First-principles data

Ru(0001) slab with an ordered (2×2) overlayer of O adatoms in threefold hcp positions (¼ monolayer), reacted TiCl4 (split into Cl3Ti (on O and Ru) and Cl (on Ru)), adsorbate coverage of 0.99 per nm² by r²SCAN on r²SCAN+rVV10 geometries (remark: other products may be lower) => work function after adsorption 5.62 eV
Sr-doped tetragonal (P42/nmc) HfO<sub>2</sub> with Sr on 3.12% of cation sites and compensating vacancies on 1.56% of O sites, stress-free, Hf<sub>31</sub>SrO<sub>63</sub> SQS supercell, one configuration by LDA (remark: the same calculation in r2SCAN+rVV10 missed its lab check; the tetragonal cell is distorted, and is tetragonal only on average) => orientationally averaged static dielectric constant, clamped cell 29.8, ε<sub>min</sub>^S (static, smallest principal value) 24.3, intermediate principal static κ at fixed strain 30.2, largest principal low-frequency dielectric constant, clamped (fixed strain) 34.9
SiMe3Cl adsorbed on bare amorphous InGaZnO4, coverage 0.86 per nm², reacted: split into SiC3H9 (on O) and Cl (on Zn), 1 Si-Cl bond opened by HSE06-D3//r²SCAN+rVV10 (remark: not checked against measurements; one small patch, and a learned potential made the glass; other products may be lower) => reaction energy for chemisorption from the gas, with reaction at the surface (negative = exothermic) -2.87 eV
amorphous SiO<sub>2</sub> with 4.1 OH per 100 Å² of surface, reaction OctPO3H2 → C8H18O3P* + H* (by O-H scission, opening one of the surface's Si-O bonds; OctPO3H2 = octylphosphonic acid), 10 Pa gas pressure, 2.90 nm² cell by transition-state theory on ωB97M-V//r²SCAN+rVV10 (remark: r2SCAN+rVV10 missed its lab check on sticking probabilities; a lower path may exist; one patch of a glass that a learned potential made; the product can fall back, so it assumes a further step that takes 1 s; the slab has a lower form) => log₁₀ of the net reaction rate per surface site (s⁻¹) at 150 °C, side reactions ignored 2.0, log₁₀ of the net reaction rate per surface site (s⁻¹) at 250 °C, side reactions ignored 0.8, log₁₀ of the net reaction rate per surface site (s⁻¹) at 350 °C, side reactions ignored -2.1, log₁₀ of the net reaction rate per surface site (s⁻¹) at 450 °C, side reactions ignored -4.3
baddeleyite-type hafnium oxide, H–C defect pair (H<sub>i</sub>–C<sub>O</sub>), charge -1, at a 4-fold site of O, C1 symmetry, atom: the defect's C, with 1 H, 4 Hf and 3 O as neighbours by r²SCAN => on-site force constant along the stiffest axis (all other atoms fixed) 45.9 eV/Å², intermediate principal value of the onsite force-constant tensor Φ<sub>ii</sub> (all other atoms clamped) 23.4 eV/Å², smallest eigenvalue of the on-site force-constant matrix with all other atoms held fixed 14.4 eV/Å²
AlN (wurtzite), Sc content 27.1% of cation sites, 0 GPa, Al<sub>35</sub>Sc<sub>13</sub>N<sub>48</sub> quasirandom supercell, single configuration, one polar domain by PBEsol => elastic stiffness constant C<sub>11</sub> 308 GPa, elastic stiffness constant C<sub>12</sub> 145 GPa, elastic stiffness constant C<sub>13</sub> 130 GPa, elastic stiffness constant C<sub>33</sub> 218 GPa, elastic stiffness constant C<sub>44</sub> 97 GPa
Ru on Mo's site in free-standing monolayer 2H-MoSe2 by HSE06 (remark: such values missed their lab check) => (0/-) charge transition level above the VBM 1.74 eV, (0/-) charge transition level below the CBM 0.23 eV, charge-state transition energy E(0/-1) on the absolute vacuum scale -3.98 eV
gallium arsenide, Hf substitutional on Ga, total spin moment of 0 μB in the +1 charge state and 1 μB in the 0 charge state by r²SCAN (remark: one charge would lose its carrier to a band; such values missed their lab check) => Franck–Condon relaxation energy in charge state +1 after a vertical transition from charge state 0 0.07 eV, S (q = +1, from the q = 0 geometry) 3.8, effective mode energy in charge state +1, one-dimensional +1/0 configuration coordinate 16 meV, Franck–Condon relaxation energy in charge state 0 after a vertical transition from charge state +1 0.07 eV, S (q = 0, from the q = +1 geometry) 3.7, effective mode energy in charge state 0, one-dimensional +1/0 configuration coordinate 17 meV
PH<sub>3</sub>(ads) on surface-fluorinated α-phase Al<sub>2</sub>O<sub>3</sub>(0001) with 15.3 bridging F per 100 Å², undissociated, 0.73 molecules/nm² by RPA@PBEsol//r²SCAN+rVV10 (remark: not checked against measurements) => E<sub>ads</sub> (negative for stable adsorption) -0.09 eV
reaction MoO2Br2(g) + 1/2 chd(g) → Mo(s) + 1/3 C6H6(g) + CO2(g) + 2 HBr(g), chd: 1,3-cyclohexadiene by RPBE//rev-vdW-DF2 (remark: this method missed its lab check, putting depositions too far uphill) => reaction energy (electronic) 1.60 eV, Gibbs free energy of reaction at 200 °C and 1 bar partial pressure of each gas 0.33 eV, Gibbs free energy of reaction at 300 °C and 1 bar partial pressure of each gas 0.10 eV, Gibbs free energy of reaction at 400 °C and 1 bar partial pressure of each gas -0.13 eV
clean Rh(111), C atom (bonded to O and S) of intact adsorbed COS, adsorbate coverage of 1.01 per nm² by PBEsol ΔSCF on r²SCAN+rVV10 geometries (remark: its lab check passed, but had no case like this; at best metastable, as a reacted form is lower) => C 1s core-level binding energy relative to E<sub>F</sub> (calibrated against one experimental peak) 286.59 eV
Si(001)-(2×1):H surface with SB steps of the rebonded type, bare only at the reaction site, reaction AsH2C(CH3)3(g) → AsHC(CH3)3* + H* (dissociative adsorption) at two neighbouring rebonded atoms at a step's foot (bare Si and bare Si), surface supercell of 4.73 nm² by r²SCAN+rVV10 => new As-Si bond length in the product 2.37 Å, new H-Si bond length in the product 1.49 Å